G0W0 with spin-orbit coupling predicts that monoclinic TlSrF5 (space group No. 15) has a theoretical electronic band gap of 6.11 eV.